Computed values

Task: estimate the r2SCAN-D4//PBE0-D3(BJ) result for the gas-phase reaction Ir(Me-amd)(C2H4)2 + H2 → IrH(C2H4)2 + HMe-amd (Me-amd: N,N'-dimethylacetamidinato) (remark: not checked against measurements).
Answer: ΔH_298K for the reaction 108.1 kJ/mol

Task: estimate the ωB97M(2)//PBE0-D3(BJ) result for the gas-phase reaction GaMe2Cl + H2O → GaMeCl(OH) + CH4 (remark: not checked against measurements).
Answer: ΔH_298K for the reaction -73.0 kJ/mol

Task: estimate the optB88-vdW//PBE0-D3(BJ) result for the gas-phase reaction SiCl3OCH3 → SiCl3OCH2 + H (remark: not checked against measurements).
Answer: ΔH_298K of reaction 404.1 kJ/mol

Task: estimate the r2SCAN+rVV10//PBE0-D3(BJ) result for the gas-phase reaction Al(EtCp) → Al(CH3) + cyclo[C(CH2)CHCHCHCH] (remark: not checked against measurements).
Answer: ΔH_298K of reaction 265.0 kJ/mol

Q: What does PBE0-D3(BJ)//ωB97X-D3(BJ) give for the gas-phase abstraction pathway from Pt(CH<sub>3</sub>)<sub>2</sub>(CO)<sub>2</sub> + H to Pt(CH<sub>2</sub>)(CH<sub>3</sub>)(CO)<sub>2</sub> + H<sub>2</sub> (remark: the same calculation in ωB97M-V missed its lab check on transition metals' reaction enthalpies)?
A: The 298 K reaction enthalpy is -20.8 kJ/mol.

Task: estimate the r2SCAN+rVV10//PBE0-D3(BJ) result for the gas-phase reaction CF2CCHCCF → CF2CCCCF + H.
Answer: ΔH_298K of reaction 309.0 kJ/mol

Task: estimate the PBE0-D3(BJ)//ωB97X-D3(BJ) result for the gas-phase ligand exchange InCl3 + Zn(C2H5)2 → In(C2H5)Cl2 + Zn(C2H5)Cl (remark: not checked against measurements).
Answer: 298 K reaction enthalpy -68.2 kJ/mol

Q: What does PBE0-D3(BJ) give for the gas-phase reaction WF4 + H2 → WHF3 + HF (remark: not checked against measurements)?
A: The ΔH_298K for the reaction is 89.5 kJ/mol and the ΔrS(298 K, 1 bar) is 51 J/(mol K).

Task: estimate the r2SCAN-D4//PBE0-D3(BJ) result for the gas-phase reaction CH3N(CH3)CHO → HN(CH3)2 + CO (remark: not checked against measurements).
Answer: ΔH_298K of reaction 106.8 kJ/mol

Q: What does PBE0-D3(BJ)//ωB97X-D3(BJ) give for the gas-phase ligand-exchange reaction NbCl<sub>5</sub> + SiH<sub>2</sub>Cl<sub>2</sub> → NbHCl<sub>4</sub> + SiHCl<sub>3</sub> (remark: not checked against measurements)?
A: The 298 K reaction enthalpy is 8.7 kJ/mol.

Task: estimate the PBE0-D3(BJ) result for the gas-phase reaction V(NEt2)4 + H2O → V(NEt2)3(OH) + HNEt2 (remark: not checked against measurements).
Answer: ΔH_298K for the reaction -31.9 kJ/mol and ΔrS(298 K, 1 bar) 46 J/(mol K)

Q: What does rev-vdW-DF2//PBE0-D3(BJ) give for the gas-phase reaction Al(C2H5)2Cp → AlH(C2H5)Cp + C2H4 (remark: the same calculation in ωB97M-V missed its lab check)?
A: The ΔH_298K of reaction is 110.2 kJ/mol.